With vdW-DF-cx, we obtain for the (010) surface plane of monoclinic Co2AgCu intermetallic [Cm] (3.9 Å thick layer) a net moment of 0.9 μB/atom.